According to r²SCAN, the (100) surface of Fe4ZrHf (space group No. 216) has a work function Φ of 3.87 eV.